compound & case & theory & remark & initial-state O 1s core-level binding energy shift relative to the O average in the defect-free film [eV] & O 1s BE shift (initial state only, same atom, defective minus pristine) [eV] \\
\hline
amorphous phase of InGaZnO$_4$ (270 K/ps quench) & O atom (bonded to 2 In and 1 Ga; 3.11 Å from the defect) at an O vacancy holding one H (charge +1; as H on metal; the missing O was bonded to 2 In, 1 Ga and 1 Zn; nearest metals Ga at 1.8 Å, In at 2.2 Å, In at 2.3 Å, Zn at 2.4 Å and In at 3.6 Å) & DFT (r2SCAN) & not checked against measurements; a learned potential made the glass; without the cell's charged background, about 0.2 eV higher per unit of positive charge; with the core hole its sign may differ & -0.07 & 0.20 \\